DFT results

Formula	System	Theory	Remark	Result
first intermediate in the aqueous cleavage of the Si-N bond of SiH(NH2)2-NHSiH3 (a cluster model of hydrogen-rich nitride or polysilazane) by H3PO4	3 further explicit waters, etchant at 1 mol/L, associative path; at this point: adduct	ωB97M-V/SMD//B3LYP-D4	-	Wiberg index of the scissile Si–N bond to the leaving group 0.78; charge of the central Si in Knizia's intrinsic atomic orbital scheme 1.50 e; leaving N atom charge (IAO) -1.18 e; bond order (Wiberg) of the new Si–O linkage 0.47
intermediate (INT) along the aqueous-phase pathway for Si–N bond breaking by F⁻ in the Si(NH2)3-NHBH2 cluster model of SiBN	3 further explicit waters, etchant at 1 mol/L, associative path; at this point: adduct	ωB97M-V/SMD//B3LYP-D4	-	Wiberg index of the scissile Si–N bond to the leaving group 0.55; charge of the central Si in Knizia's intrinsic atomic orbital scheme 1.74 e; leaving N atom charge (IAO) -0.91 e; bond order (Wiberg) of the new Si–F linkage 0.39
fourth transition state in the aqueous cleavage of the Si-N bond of Si(NH2)2-NH in the ring Si(NH2)2NH(SiH2NH)2 (a cluster model of silicon nitride) by HF2⁻	3 further explicit waters, etchant at 1 mol/L, associative path; at this point: Si-N breaks	ωB97M-V/SMD//B3LYP-D4	-	Wiberg index of the scissile Si–N bond to the leaving group 0.20; charge of the central Si in Knizia's intrinsic atomic orbital scheme 1.81 e; leaving N atom charge (IAO) -1.00 e
third TS of OH⁻-induced Si–N bond scission in aqueous Si(NH2)F2-NHSiH3 (a molecular model of silicon nitride)	3 further explicit waters, etchant at 1 mol/L, associative path; at this point: Si-N breaks and H transfer	ωB97M-V/SMD//B3LYP-D4	-	Wiberg index of the scissile Si–N bond to the leaving group 0.31; charge of the central Si in Knizia's intrinsic atomic orbital scheme 1.86 e; leaving N atom charge (IAO) -0.96 e
first saddle point on the pathway for aqueous-phase Si–N cleavage by HCl in a Si(NHSiH3)3–NH2 cluster representing silicon nitride	3 further explicit waters, etchant at 1 mol/L, its parts already together, associative path; at this point: Si-Cl forms	ωB97M-V/SMD//B3LYP-D4	-	Wiberg index of the scissile Si–N bond to the leaving group 0.50; charge of the central Si in Knizia's intrinsic atomic orbital scheme 1.69 e; leaving N atom charge (IAO) -0.76 e; Si-Cl WBO (bond being formed) 0.22
first intermediate in the aqueous cleavage of the Si-N bond of Si(NH2)2(OH)-NH2 (a cluster model of silicon nitride) by acid hydrolysis with H3O⁺	3 further explicit waters, etchant at 1 mol/L, associative path; at this point: adduct	ωB97M-V/SMD//B3LYP-D4	a structure keeps a stray imaginary mode	Wiberg index of the scissile Si–N bond to the leaving group 0.44; charge of the central Si in Knizia's intrinsic atomic orbital scheme 1.77 e; leaving N atom charge (IAO) -0.77 e
first intermediate in the aqueous cleavage of the Si-N bond of Si(NH2)3-N(SiH3)2 (a cluster model of silicon nitride) by acid hydrolysis with H3O⁺	3 further explicit waters, etchant at 1 mol/L, associative path; at this point: adduct	ωB97M-V/SMD//B3LYP-D4	-	Wiberg index of the scissile Si–N bond to the leaving group 0.68; charge of the central Si in Knizia's intrinsic atomic orbital scheme 1.71 e; leaving N atom charge (IAO) -1.34 e; bond order (Wiberg) of the new Si–O linkage 0.41
the intermediate in the aqueous cleavage of the Si-N bond of Si(OH)3-N(CH3)2 (a cluster model of SiCN) by HF with H3O⁺	3 further explicit waters, etchant at 1 mol/L, its parts already together, associative path; at this point: adduct	ωB97M-V/SMD//B3LYP-D4	-	Wiberg index of the scissile Si–N bond to the leaving group 0.41; charge of the central Si in Knizia's intrinsic atomic orbital scheme 1.90 e; leaving N atom charge (IAO) -0.47 e; bond order (Wiberg) of the new Si–F linkage 0.52